First-principles data

[rev-vdW-DF2] reaction Sc(Me-amd)3* → Sc(Me-amd)2* + Me-amd* on Al/Sc-terminated Al3Sc(111) precovered with 2.5 CH3CH(CH2)CH3 per nm², 2.03 nm² cell, Me-amd: N,N'-dimethylacetamidinate: d(Sc–N) at the transition state for the bond being cleaved = 4.00 angstrom, magnitude of the imaginary frequency at the transition state in the rigid-slab approximation = 43 1/cm, Bader charge on the adsorbate in the transition state (net) = -0.66 e, zero-point energy correction to the forward activation energy = -0.03 eV